Crystal & Space group & System & Functional & Remark & Formation energy [eV] \\
\hline
ordered In$_{1.5}$Al$_{0.5}$O$_{3}$ & R3, #146 & neutral vacant aluminum site, 40-site supercell, all Δμ = 0 relative to the elemental phases & DFT-PBE & - & 12.08 \\
t-hafnium(IV) oxide & - & neutral vacant hafnium site, 24-atom cell, Hf-rich growth conditions & PET-OMat-S (machine-learned potential) & - & 16.27 \\
PdBaF$_{4}$ & I4/mcm, #140 & neutral vacant barium site, 24-site supercell, all Δμ = 0 relative to the elemental phases & PW91 & - & 10.68 \\
PtPdTe$_{2}$ & P$\bar{3}$m1, #164 & neutral nitrogen in an interstitial position, 36-site supercell, all Δμ = 0 relative to the elemental phases & PET-OMat-S (machine-learned potential) & - & 2.69 \\
GaInNAs & P3m1, #156 & neutral vacant arsenic site, 36-site supercell, all Δμ = 0 relative to the elemental phases & PET-MAD-S 1.6 (machine-learned potential) & - & 2.26 \\
AlB2-type TiB2 & P6/mmm & neutral C interstitial, 24-atom cell, B-rich & DFT-PBE & - & 6.07 \\
quicksilver & P6/mmm, #191 & neutral vacancy (14-fold site), 27-site supercell, all Δμ = 0 relative to the elemental phases & DFT-PBEsol & - & 0.25 \\
InGaSc2N4 & P3m1 & neutral Sc interstitial, 32-atom cell, from the pure elements & DFT-r2SCAN & - & 2.73 \\
Ru3MnO8 & C2/m & neutral H interstitial, 24-atom cell, from the pure elements & BLYP & doubtful: it includes the strain energy of another functional's geometry & -0.12 \\
KNiPS4 & P42/mnm & neutral Ni vacancy (site 2 of 2), 28-atom cell, from the pure elements & PET-OMat-S (machine-learned potential) & - & 1.95 \\
AlScYN$_{3}$ & P3m1, #156 & neutral aluminum antisite on the yttrium site, 24-site supercell, all Δμ = 0 relative to the elemental phases & DFT-PBE & doubtful: it includes the strain energy of another functional's geometry & 1.25 \\
Si2CGe & P3m1 & neutral C vacancy, 36-atom cell, from the pure elements & DFT-PBE & doubtful: it includes the strain energy of another functional's geometry & -2.57 \\
Al7GaP4As4 & Pmm2 & neutral As-on-P antisite (next to 4 Al), 32-atom cell, from the pure elements & DFT (LDA) & doubtful: it includes the strain energy of another functional's geometry & 0.12 \\
MgLaGa & P31m & neutral La vacancy, 27-atom cell, from the pure elements & DFT-PBEsol & - & 2.97 \\
θ-Al2Cu & I4/mcm & neutral Cu vacancy, 24-atom cell, Al-rich & PET-OMAD-S (machine-learned potential) & - & 0.53 \\
InYN$_{2}$ & R$\bar{3}$m, #166 & neutral vacant nitrogen site, 28-site supercell, all Δμ = 0 relative to the elemental phases & WC & doubtful: it includes the strain energy of another functional's geometry & 2.99 \\
ordered Ge$_{0.25}$Si$_{0.75}$ & P3m1, #156 & neutral vacant silicon site (site 4 of 9), 48-atom cell, Si-rich growth conditions & r2SCAN+rVV10 & doubtful: it includes the strain energy of another functional's geometry & 2.97 \\
B$_{3}$P$_{2}$As & I$\bar{4}$m2, #119 & neutral vacant boron site (next to 2 As and 2 P), 30-site supercell, all Δμ = 0 relative to the elemental phases & DFT (LDA) & doubtful: it includes the strain energy of another functional's geometry & 3.34 \\
BaCuRuAs2 & I-4m2 & neutral Ru-on-Cu antisite, 25-atom cell, from the pure elements & RPBE & doubtful: it includes the strain energy of another functional's geometry & -0.81 \\
In6P3As2Sb & P-4m2 & neutral Sb-on-As antisite, 24-atom cell, from the pure elements & PET-OMAD-S (machine-learned potential) & - & 0.45 \\
gray selenium (Se) & - & neutral vacancy, 27-site supercell, all Δμ = 0 relative to the elemental phases & PBEsol+D3 & doubtful & 1.37 \\
Mg2SSe & P-4m2 & neutral S-on-Se antisite, 32-atom cell, from the pure elements & DFT (LDA) & doubtful: it includes the strain energy of another functional's geometry & -0.50 \\
GeSi$_{2}$ & P3m1, #156 & neutral vacant germanium site (site 3 of 4), 48-atom cell, Ge-rich growth conditions & vdW-DF-C09 & doubtful: it includes the strain energy of another functional's geometry & 2.43 \\
HfY$_{2}$SiO$_{7}$ & Cm, #8 & neutral interstitial hafnium, 33-site supercell, all Δμ = 0 relative to the elemental phases & BLYP & doubtful: it includes the strain energy of another functional's geometry & 5.12 \\
Li2IrReO6 & R-3 & neutral Re vacancy, 40-atom cell, from the pure elements & revTPSS & doubtful: it includes the strain energy of another functional's geometry & 7.38 \\
Sn$_{4}$Pb$_{2}$S$_{3}$Se$_{3}$ & Pm, #6 & neutral vacant tin site (site 1 of 4), 24-site supercell, all Δμ = 0 relative to the elemental phases & MACE-MPA-0 (machine-learned potential) & - & 0.67 \\
ordered WSe$_{0.25}$S$_{1.75}$ & - & neutral vacant sulfur site (site 1 of 3) in a sheet, 36-site supercell, all Δμ = 0 relative to the elemental phases & PET-MAD-S 1.6+D3(BJ) (machine-learned potential) & - & 3.29 \\
ordered Sc$_{0.75}$In$_{0.25}$N & I4/mmm, #139 & neutral vacant nitrogen site (next to 2 In and 4 Sc), 32-site supercell, all Δμ = 0 relative to the elemental phases & DFT-PBEsol & - & 2.05 \\
NbSiC$_{2}$ & P6$_{3}$mc, #186 & neutral vacant niobium site, 32-site supercell, all Δμ = 0 relative to the elemental phases & DFT-PBE & - & 3.37 \\
BiLi$_{4}$Ag$_{2}$Sb & P4/nmm, #129 & neutral bismuth antisite on the antimony site, 32-site supercell, all Δμ = 0 relative to the elemental phases & r2SCAN+rVV10 & doubtful: it includes the strain energy of another functional's geometry & 0.38 \\
AlZr$_{2}$HfC$_{4}$ & Pmmm, #47 & neutral zirconium antisite on the hafnium site, 32-site supercell, all Δμ = 0 relative to the elemental phases & DFT-PBEsol & - & 0.23 \\
ZrTi2C3 & P-3m1 & neutral C vacancy (next to 3 Ti and 3 Zr), 24-atom cell, from the pure elements & r2SCAN+SOC & doubtful: it includes the strain energy of another functional's geometry & 1.30 \\